{"formula": "MgMo2O4", "sg": "#227", "xc": "r²SCAN+DMFT on the frontier bands at 600 K, paramagnetic", "paramagnetic band gap from DMFT on the frontier bands [eV]": 2.52, "lasting local magnetic moment from dynamical mean-field theory for the frontier bands [μB]": 2.9}